We ran r2SCAN+rVV10 on the (001) surface of LiPd2ScTe2 [I-42d] and found that its surface energy is 0.94 J/m².
When Ag2Hg2SnZr15 (001) [P42/m, no. 84] is calculated with r2SCAN+rVV10, the surface energy is 2.02 J/m².
When β-sodium tetrahydroborate (110) [P42/nmc, no. 137] is calculated with HSE06, as a correction to r2SCAN+rVV10, the ionisation energy by HSE06 is 7.84 eV and the electron affinity by HSE06 is 0.25 eV.
We ran r2SCAN meta-GGA on Cl4Ge2MgSe [P3m1, no. 156] and found that its bulk modulus is 14 GPa.
When MnBe2P2 [P42/nmc] is calculated with r2SCAN meta-GGA, the net magnetic moment is 0.00 μB per atom.
When La3O [I4/mmm, no. 139] is calculated with r2SCAN meta-GGA, the density is 6.34 g/cm³, the energy above competing phases is 42 meV/atom, the cohesive energy is 5.15 eV/atom and the states at Fermi level is 0.53 per eV per atom.
We ran r2SCAN meta-GGA on Hg2Ru6Ta11 (001) [I4/mmm, no. 139] and found that its work function is 3.87 eV.
When zinc silicon nitride [Pmc21, no. 26] is calculated with HSE06 hybrid DFT, the formation energy is -0.82 eV per atom.
We ran r2SCAN meta-GGA on N4Sc5Tl2 [P-3m1, no. 164] and found that its density is 7.12 g/cm³, its energy above competing phases is 60 meV/atom, its cohesive energy is 5.55 eV/atom and its states at Fermi level is 0.25 per eV per atom.
When Al3Si (111) [Pm-3m, no. 221] is calculated with RPBE, the adsorption energy of O by RPBE is -1.67 eV.
We ran HSE06 hybrid DFT on KNbO6Te [Ima2, no. 46] and found that its calculated band gap is 4.31 eV.
When lithium zirconium nitride [P-3m1, no. 164] is calculated with r2SCAN meta-GGA, the volume is 10.1 Å³ per atom.
We ran r2SCAN meta-GGA on LiMg2Zn3 [P63/mmc] and found that its shear modulus is 39 GPa and its Young's modulus is 96 GPa.
We ran r2SCAN+rVV10 on Bi15Te22 [Cm, no. 8] and found that its volume is 37.1 Å³ per atom.
We ran r2SCAN+rVV10 on AlBeCuHgTe4 (101) [I-4, no. 82] and found that its surface energy is 0.51 J/m².
We ran r2SCAN meta-GGA on layered perovskite strontium pyroniobate [Cmc21, no. 36] and found that its bulk modulus is 110 GPa.
When CsGe3Rh4 [R-3m, no. 166] is calculated with r2SCAN+rVV10, the formation energy is -0.33 eV per atom.
We ran r2SCAN meta-GGA on Ga33O47 [Pm, no. 6] and found that its energy above competing phases is 30 meV/atom.
We ran r2SCAN+rVV10 on O4Sn2Zr [P21/c, no. 14] and found that its volume is 15.8 Å³ per atom.
We ran r2SCAN+rVV10 on BaPb2S3 [Immm] and found that its net magnetic moment is 0.00 μB per atom.
We ran r2SCAN meta-GGA on Al4NiRu3 [P4/mmm, no. 123] and found that its shear modulus is 120 GPa and its Young's modulus is 303 GPa.
When SrZn11 (112) [I41/amd, no. 141] is calculated with r2SCAN meta-GGA, the surface energy is 1.15 J/m².
We ran r2SCAN+U ΔSCF, scaled to measurement on BaCaSiO4 [Pnma] (remark: in a strongly distorted host) and found that its estimated energy of Ce³⁺'s lowest 4f-5d absorption is 3.39 eV.
We ran r2SCANh on CaO24S6Sn2Tl [R3, no. 146] and found that its calculated least direct gap is 2.76 eV, its calculated band gap with spin-orbit coupling is 2.72 eV, its density is 3.58 g/cm³ and its energy above competing phases is 13 meV/atom.